crystal & symmetry & case & functional & remark & result \\
\hline
amorphous SiO$_{2}$ surface with an OH density of 4.1 nm⁻² & - & MoO2Cl2 adsorbed on a full inhibitor layer of pinacolborane (bound by HBpin + H* → BC6H12O2* + H2; 2.8 per nm²), less one molecule per cell,, 1.45 nm² cell & r2SCAN+rVV10 & one patch of a glass that a learned potential made; the slab has a lower form & shortest distance from the molecule's Mo to the surface's O 3.09 Å; height of the precursor's Mo above the undisturbed layer's top heavy atom -2.8 Å; net Bader charge of the adsorbed molecule -0.01 e \\
nitrogen-on-oxygen substitutional defect in amorphous indium-gallium-zinc oxide (In:Ga:Zn molar ratio of 2:1:3) & - & at an O site originally bonded to Zn at 1.98 Å, Zn at 2.08 Å, In at 2.17 Å, In at 2.22 Å, Fermi level at the conduction band minimum, against ½N2 and ½O2 & HISS & a learned potential made the glass; not checked against measurements, and a related check on crystals missed; a single hole may be bound too weakly; one site in one model & formation energy (charge 0) 4.99 eV \\
reaction Ta(Cp)* → Ta* + (Cp)* on Si-terminated TaSi2(10-12) & - & - & rev-vdW-DF2 & this method missed its lab check; the saddle has no imaginary mode on a rigid slab; DFT didn't follow the whole path; the top lies below the separated reactants or products & activation barrier from the adsorbed reactant 2.32 eV \\
orthorhombic ZrO$_{2}$ & Pca2$_{1}$ & Pb at the Zr position & r2SCAN & this charge state isn't settled & Bader charge of the Pb atom (defect charge +2) 2.20 e \\
Al at the bcc Mo Σ3(110) twist grain boundary & - & one solute atom per 0.84 nm² & RPBE & only its sign in r2SCAN was checked against measurements & Rice-Wang change in the work of separation per solute atom (negative if embrittling) (solute at its most stable site on either fracture surface) -0.75 eV \\
SiH$_{3}$SiH* → SiH$_{3}$* + SiH* on hex. MoSi$_{2}$(10-11) (Si-term.) & - & - & RPBE//rev-vdW-DF2 & the surface itself rearranges; an earlier saddle may be higher & activation barrier from the adsorbed reactant 0.38 eV \\
gaseous WO3 & - & name: tungsten trioxide & ωB97X-D3(BJ) & - & Hirshfeld charge on the W atom 1.05 e; Hirshfeld charge on each O atom -0.35 e \\
gas-phase DEA reaction GeFCl$_{2}$ + e⁻ → GeFCl⁻ + Cl & - & - & ωB97M-V//ωB97X-D3(BJ) & not checked against measurements & thermochemical threshold energy at 0 K 0.65 eV \\
reactant complex (RC) of the oxidative addition RhCl(CO)$_{2}$(g) + CH$_{3}$OH(g) → RhH(CH$_{3}$O)Cl(CO)$_{2}$(g) & - & singlet & ωB97M-V//ωB97X-D3(BJ) & not checked against measurements & enthalpy at 298 K relative to the separated reactants -118.3 kJ/mol \\
amorphous InGaZnO$_{4}$ (a-InGaZnO$_{4}$) & - & Zn atom (bonded to 4 O; 3.78 Å from the defect) at interstitial H (charge +1; as a hydroxyl; nearest metals Zn at 2.2 Å, In at 2.6 Å, Ga at 2.7 Å, In at 2.8 Å and Ga at 2.9 Å) & r2SCAN & not checked against measurements; a learned potential made the glass; without the cell's charged background, about 0.2 eV higher per unit of positive charge; with the core hole its sign may differ & initial-state Zn 1s binding-energy shift (relative to its element's mean in the defect-free film) 0.48 eV; initial-state Zn 1s binding-energy shift (relative to the same atom without the defect) -0.11 eV \\
perovskite (SrTiO$_{3}$)_4 containing 1 substitutional Zr at Ti positions & - & (110) film at 0% biaxial strain, space group P1 & r2SCAN+rVV10 & not checked against measurements; for one orientation of the dopants & largest displacement of O from its ideal site 0.37 Å \\
the gas-phase ion-pair formation e⁻ + GaMe2(iPr) → GaMe(iPr)⁺ + CH3⁻ + e⁻ & - & - & ωB97M-V//ωB97X-D3(BJ) & not checked against measurements & thermochemical threshold energy at 0 K 8.92 eV \\
bare (001)-oriented monoclinic HfO$_{2}$ surface & - & ordered monolayer of the amine C6H7N (R-NH2 → RNH2*, R = phenyl), 2.53 molecules per nm², 2 per cell & rev-vdW-DF2 & not checked against measurements; includes a rearrangement of the surface & reaction energy per molecule (from the uncoated surface and the gas, negative if favourable) -1.81 eV; reaction energy per area (from the uncoated surface and the gas, negative if favourable) -4.6 eV/nm² \\
near-interface oxygen vacancy in a-HfO$_{2}$/a-SiO$_{2}$ & - & 2.0 Å into the amorphous HfO2 from interface 1, total charge +2, reaction: H in the O vacancy + H on a nearby anion → the vacancy + H2 & HSE06 + transition-state theory with a kT/h prefactor & one path at one site in one model; may include a change elsewhere in the stack; not checked against measurements & log10 of the zero-point-corrected forward rate per second (at 125 °C) 1.6; log10 of the zero-point-corrected forward rate per second (at 400 °C) 6.5 \\
Si(110), with one H on each top Si atom & - & reaction Si-H* + PCl3 → Si-PCl2* + HCl, 1.25 nm² cell, gas at 10 Pa & transition-state theory on r2SCAN+rVV10 & this method missed its lab check on sticking probabilities; with estimated vibrations & log10 of the prefactor of the reaction from the adsorbed state in s⁻¹ (250 °C) 12.6; log10 of the rate constant of the reaction from the adsorbed state in s⁻¹ (250 °C) -6.3 \\
InAs (F-43m) with a substitutional silicon concentration of 1.1×10²¹ cm⁻³ (6.25% of the indium sublattice) & - & periodic array of neutral dopants, at the undoped r2SCAN+rVV10 lattice, no spin-orbit coupling & r2SCAN & the same calculation in HSE06 missed its lab check; the sampled k-points may miss some valleys & rise of the absorption edge (undoped host with as many electrons in jellium) 1.555 eV; optical effective mass (undoped host with as many electrons in jellium) 0.256 m_e; unscreened plasma energy (undoped host with as many electrons in jellium) 2.45 eV \\
H interstitial in amorphous Ga$_{2}$O$_{3}$ & - & charge -1, with H bonded to Ga at 1.72 Å, Ga at 1.75 Å, and 2.35 Å from the nearest O & r2SCAN & a learned potential made the glass; this method's wavenumbers just missed their lab check & highest harmonic wavenumber of H 1493 cm-1; Bader charge of H -0.50 e \\
interstitial Ir solute atom in hydrogenated amorphous silicon carbonitride SiCN:H (39% H) & - & mean over cells' lowest sites & r2SCAN & not checked against measurements; the glass is a bond-switching model; inside a band & transition level above valence band (+3/+1) -0.47 eV \\
isolated system of one neutral ruthenium atom and one neutral silver atom & - & lowest electronic state found, relative to the separate atoms & scalar-relativistic PBE0 & not checked against measurements & interaction energy (1.4 Å apart) 35.94 eV; interaction energy (1.5 Å apart) 23.47 eV; interaction energy (1.6 Å apart) 15.25 eV; interaction energy (1.8 Å apart) 5.820 eV; interaction energy (2 Å apart) 1.406 eV; interaction energy (2.2 Å apart) -0.494 eV \\
initially bare TiN(100), then modified (N replaced by 3 Cl: 2.8 per nm²) & - & recoil ejection of Cl from the surface, kick along the outward normal to the Cl atom, which has 2 Cl-Ti bonds to the surface and is outermost, 0.71 nm² cell at 0 K & r2SCAN & not checked against measurements & frozen-atom removal energy (to take neutral Cl far away with every atom frozen) 4.93 eV \\
gaseous NbI3⁻ & - & quartet, anion of: niobium triiodide & r2SCAN-D4//ωB97X-D3(BJ) & the doublet is spin-contaminated, so the true gap may differ much & electronic energy of the doublet relative to the quartet 0.51 eV \\
interstitial molecular N$_{2}$ in amorphous indium gallium oxide (In:Ga = 1:1) & - & at a site beside a void where it rests at charge 0 as an N2 molecule, with N bonded to In at 2.60 Å, and N bonded to Ga at 2.28 Å, Fermi level at the conduction band minimum, against N2 gas & HSE06 & a learned potential made the glass; not checked against measurements; without dispersion; one site in one model & formation energy (charge 0) 0.86 eV \\
Ca-doped monoclinic Hf$_{0.5}$Zr$_{0.5}$O$_{2}$ (P21/c) with Ca on 9.38% of cation sites and charge-compensating vacancies on 4.69% of O sites & - & stress-free, one quasi-random Zr15Hf14Ca3O61 cell & r2SCAN+rVV10 & - & mean Bader charge of Ca 1.58 e; mean Bader charge of Hf 2.71 e; mean Bader charge of Zr 2.67 e; mean Bader charge of O -1.36 e \\
the gas-phase dissociation Ir(SiH3)(CO)2⁺ → Ir(CO)2⁺ + SiH3 & - & - & ωB97M-V//ωB97X-D3(BJ) & not checked against measurements; a ground state's spin is unsure & dissociation energy at 0 K 3.39 eV \\